Simulation summary

Ag<sub>2</sub>PoSe<sub>3</sub> [C2/c] by r2SCAN+rVV10 => bandwidth of hyperbolic dispersion 0.00 eV, mean interband ε″ (800–2500 nm) 40
CuScTe<sub>2</sub> [R3m] by r2SCAN+rVV10 => valence-band hole effective mass within the ab plane 0.26 m₀, c-axis hole effective mass 0.56 m₀
Ca<sub>3</sub>Ni<sub>2</sub>Sn<sub>2</sub> [Pbcm] by DFT-r2SCAN => ΔE<sub>f</sub> -0.53 eV atom⁻¹
Ca<sub>3</sub>PdPt<sub>2</sub> [Cmmm] by DFT-r2SCAN => atomic volume 21.0 A^3/atom
BaCu2As2 [I4/mmm] by DFT-r2SCAN => resistivity × MFP, worst axis 25.1 ×10⁻¹⁶ Ω m²
CsCdIn<sub>2</sub>Cl<sub>5</sub> [I4/mcm] by r2SCAN+rVV10 => n(In 5p) per atom summed over filled states 0.8, n(Cl 3p) per atom summed over filled states 5.6, centre of gravity of the occupied Cl 3p states with respect to the top of the valence band -2.86 eV
La<sub>4</sub>Al<sub>6</sub>O<sub>15</sub> [C2/c] by r2SCAN shifted to the HSE06 gap => refractive index n<sub>b</sub> at 589 nm 1.81, n(589 nm) at 27° from the a axis 1.82, refractive index at 589 nm at 31° to the c axis 1.83
In<sub>2</sub>CrWO<sub>8</sub> [Cmmm] by r2SCAN+U => m<sub>h</sub>* (∥ a) 2.2 m₀, c-axis hole effective mass 2.5 m₀, b-axis hole effective mass 3.4 m₀
ordered Ba<sub>0.5</sub>Sr<sub>0.5</sub>Al<sub>2</sub> [F-43m] by DFT-r2SCAN => C<sub>abs</sub>/V of a small sphere in water (400–700 nm) 17 μm²/μm³, C<sub>abs</sub>/V of a small sphere in water (700–1350 nm) 4.9 μm²/μm³
Cu<sub>3</sub>AsS<sub>3</sub> [C2/c] by DFT-r2SCAN => centre of gravity of the occupied S 3p states with respect to the top of the valence band -4.42 eV
HgIn<sub>4</sub>Te<sub>3</sub> [Pmn2<sub>1</sub>] by r2SCAN+rVV10 => calculated band gap 0.00 eV
YbOsO<sub>3</sub> [Cmcm] by DFT-r2SCAN => m(Yb) 0.55 μB
Fr<sub>3</sub>NdSb<sub>2</sub>O<sub>6</sub> [P-3m1] by DFT-r2SCAN => n-type DOS effective mass 4.8 m₀, effective density of states for electrons at T = 300 K 2.6e+20 per cm³, splitting between the lowest and second-lowest conduction bands 0.00 eV, hole effective mass m<sub>p</sub>* 1.4 m₀, hole density-of-states effective mass 1.5 m₀, 300 K effective density of valence-band states N<sub>V</sub> 4.6e+19 per cm³
monoclinic Ag3RuF7 [Cm, monoclinic] by DFT-r2SCAN => net magnetic moment μ 0.00 μ_B/atom
In<sub>9</sub>Ga<sub>2</sub>Sn [P4/mmm] by DFT-r2SCAN => ΔE<sub>f</sub> 0.06 eV atom⁻¹
BaSn3S4 [Cmcm] by r2SCAN+rVV10 => zz component of the Ba electric-field-gradient tensor in its principal axis system -3.89 ×10²¹ V/m², EFG asymmetry parameter η at the Ba site 0.22, absolute value of eQV_zz/h at the barium nucleus 22.2 MHz, highest Ba NQR frequency 11.2 MHz
La2IrSn3 [Cm] by DFT-r2SCAN => La 5d partial density of states at the Fermi level per eV per La atom 0.91, La 4f partial density of states at the Fermi level per eV per La atom 0.11, Ir 5d partial density of states at the Fermi level per eV per Ir atom 0.47, Sn 5s partial density of states at the Fermi level per eV per Sn atom 0.052, Sn 5p partial density of states at the Fermi level per eV per Sn atom 0.44
CaPb<sub>2</sub>UO<sub>6</sub> [P2<sub>1</sub>/c] by r2SCAN + spin-orbit coupling => energy separation of the spin-split valence bands 0.00 meV, VB spin-splitting coefficient α 0.00 eV Å, magnitude of the conduction-band spin splitting 0.00 meV, conduction-band spin-splitting coefficient α 0.00 eV Å
KFeTeO<sub>6</sub> [P312] by r2SCAN+U => ΔE<sub>hull</sub> 80 meV per atom, theoretical density 3.99 g/cm^3, formation energy with SOC -1.304 eV atom⁻¹
CaNiIn [Pnma] by DFT-r2SCAN => C<sub>abs</sub>/V of a small sphere in water (400–700 nm) 22 μm²/μm³, C<sub>abs</sub>/V of a small sphere in water (700–1350 nm) 5.7 μm²/μm³
AlTeI [C2/m] by r2SCAN+rVV10 shifted to the HSE06 gap => refractive index in the long-wavelength limit 2.31, optical permittivity ε<sub>opt</sub> 5.34, refractive index n (λ = 589 nm) 2.45, birefringence Δn at long wavelengths 0.108, 589 nm birefringence 0.133, direct absorption onset at α = 1 μm⁻¹ 2.78 eV
Ra2CeS4 [Pbam] by r2SCAN+rVV10 => Ce–S nearest-neighbor distance 2.66 Å, Ra–S nearest-neighbor distance 3.18 Å
YScMg<sub>6</sub> [P4/mmm] by DFT-r2SCAN => C<sub>abs</sub>/V of a small sphere in water (400–700 nm) 19 μm²/μm³, C<sub>abs</sub>/V of a small sphere in water (700–1350 nm) 4.8 μm²/μm³
Y<sub>2</sub>PdAg<sub>3</sub> [Pmm2] by DFT-r2SCAN => reflectance at a wavelength of 450 nm 42 %, reflectance at a wavelength of 550 nm 59 %, reflectance at a wavelength of 633 nm 69 %, reflectance at a wavelength of 650 nm 70 %